PBEsol gives ordered Na₀.₅Li₀.₅SbSe₂ (Pmm2, No. 25) (+2% uniaxial strain along [001]) an average volume per atom of 24.3 Å^3/atom.